First-principles data

[r2SCAN + harmonic transition-state theory] O vacancy near the interface between monoclinic HfO2(001) and amorphous SiO2, HfO2 on top, 6.0 Å into the amorphous SiO2 from interface 1, total charge 0, reaction: Si-Si + NH3 → Si-NH2 + H-Si (remark: one path at one site in one model; only H's modes are counted; no tunnelling; not checked against measurements): hydrogen-to-deuterium isotope effect on the forward reaction rate at 125 °C = 3.8, hydrogen-to-deuterium isotope effect on the forward reaction rate at 400 °C = 2.4, kinetic isotope effect on the reverse rate constant, kH/kD, at 125 °C = 1.9, kinetic isotope effect on the reverse rate constant, kH/kD, at 400 °C = 1.6
[r2SCAN + harmonic transition-state theory] near-interface Ge dangling bond with three Ge back-bonds at GeO2/Ge(001), 1.5 Å into the Ge from interface 2, total charge 0, reaction: Ge• + NH3 → Ge-NH2 + H (remark: one path at one site in one model; the bonds that change differ from those named; the released atom ends up bonded, not free; an end point may not be fully relaxed; may include a change elsewhere in the stack; only H's modes are counted; no tunnelling; not checked against measurements): hydrogen-to-deuterium isotope effect on the forward reaction rate at 125 °C = 4.9, hydrogen-to-deuterium isotope effect on the forward reaction rate at 400 °C = 2.5, kinetic isotope effect on the reverse rate constant, kH/kD, at 125 °C = 2.0, kinetic isotope effect on the reverse rate constant, kH/kD, at 400 °C = 1.6